r2SCAN+rVV10 run on Mo₈C₃P (P422) (remark: doubtful: the cell and its end members may not have kept one structure) finished: energy of mixing from Mo2P and Mo2C in the I4/mcm structure = 53.17 meV/atom